Compound  Case  Functional  Remark  Electron energy at the peak of the ionization cross section [eV]
gaseous BCl2(OMe)  name: dichloro(methoxy)borane  binary-encounter-Bethe (BEB) theory on G0W0 levels//ωB97X-D3(BJ)  not checked against measurements  76
gaseous SbH2(SiH3)  name: dihydrido(silyl)antimony  binary-encounter-Bethe (BEB) theory on G0W0 levels//ωB97X-D3(BJ)  not checked against measurements  54
gaseous InCl(OiPr)  name: chloro(isopropoxo)indium  binary-encounter-Bethe (BEB) theory on G0W0 levels//ωB97X-D3(BJ)  not checked against measurements  76
gaseous SiF3Br  name: bromotrifluorosilane  binary-encounter-Bethe (BEB) theory on G0W0 levels//ωB97X-D3(BJ)  not checked against measurements  92